* SrPtAs2O5 (Pmmn): r2SCAN net magnetization 0.00 Bohr magnetons per atom
* copper cobalt selenide (Cu$_2$CoSe$_3$) (Cc): r²SCAN+rVV10 net magnetization 0.00 Bohr magnetons per atom
* Bi$_2$SiSe$_5$ (P$\bar{1}$): r²SCAN+rVV10 net magnetization 0.00 Bohr magnetons per atom
* Fe$_3$Co$_3$Be$_2$ intermetallic (P4mm): revTPSS net magnetization 1.34 Bohr magnetons per atom
* copper iridium oxide (CuIrO$_3$) (P2/m): r2SCAN (remark: the magnetic order is undecided) net magnetization 0.02 Bohr magnetons per atom
* tellurium dioxide (P2$_1$/c): r²SCAN+D4 net magnetization 0.00 Bohr magnetons per atom
* magnesium hafnium oxide (Mg$_3$HfO$_5$) (Pc): r2SCAN net magnetization 0.00 Bohr magnetons per atom
* FeSc2RuTe6 (P4/mmm): r²SCAN+rVV10 net magnetization 0.04 Bohr magnetons per atom
* vanadium oxyphosphate (Cmcm): r2SCAN net magnetization 0.00 Bohr magnetons per atom
* Cs4Li2Cu4CoAlF24 (P1): r²SCAN+U (remark: the magnetic order is undecided) net magnetization 0.11 Bohr magnetons per atom
* lanthanum nickel antimonide (La$_4$NiSb$_5$) (P6$_3$/mmc): r²SCAN+rVV10 (remark: the magnetic order is undecided) net magnetization 0.08 Bohr magnetons per atom
* Mn2IrPd2Cu (P4/mmm): r2SCAN net magnetization 0.00 Bohr magnetons per atom
* lutetium manganese boride (LuMnB$_2$) (Pnma): r2SCAN net magnetization 0.00 Bohr magnetons per atom
* zirconium tungsten oxide (ZrWO$_5$) (P4/nmm): r²SCAN+rVV10 net magnetization 0.00 Bohr magnetons per atom
* NbCoOs intermetallic (Imma): r2SCAN net magnetization 0.57 Bohr magnetons per atom
* hafnium aluminum phosphide (Hf$_6$AlP$_2$) (I222): r²SCAN+rVV10 net magnetization 0.00 Bohr magnetons per atom
* AlTiSe3 (P21/m): r²SCAN+U+rVV10 (remark: the magnetic order is undecided) net magnetization 0.20 Bohr magnetons per atom
* zirconium iridium arsenide (ZrIrAs) (Pnma): r²SCAN+rVV10 net magnetization 0.00 Bohr magnetons per atom
* CoPd$_5$Pb$_4$Se$_2$S$_2$ (P$\bar{1}$): r2SCAN net magnetization 0.00 Bohr magnetons per atom
* Mg$_2$SnPBr$_3$ (P$\bar{3}$m1): r²SCAN+rVV10 net magnetization 0.00 Bohr magnetons per atom
* ScSbS$_3$ (P2$_1$/m): r²SCAN+rVV10 net magnetization 0.00 Bohr magnetons per atom
* sodium barium iron oxide (NaBaFe$_3$O$_6$) (Ia$\bar{3}$): r²SCAN+U net magnetization 0.00 Bohr magnetons per atom
* Mo3Fe2SiC (Fd-3m): r2SCAN net magnetization 0.00 Bohr magnetons per atom
* barium disilicide (P4$_2$/nmc): LAK net magnetization 0.00 Bohr magnetons per atom